[ωB97M-V//ωB97X-D3(BJ)] gas-phase reaction CH3CH2OH + Si(O)(OSiH3)2 → Si(OH)(OSiH3)2(OCH2CH3), second reactant: a molecular model of a silanone, which is an Si=O; surface modeled: silica (remark: not checked against measurements): ΔH_rxn at 298 K = -305.1 kJ mol⁻¹, ΔGr at 1 bar and 100 °C = -244.6 kJ mol⁻¹, ΔGr at 1 bar and 200 °C = -227.8 kJ mol⁻¹, ΔGr at 1 bar and 300 °C = -211.0 kJ mol⁻¹, ΔGr at 1 bar and 400 °C = -194.4 kJ mol⁻¹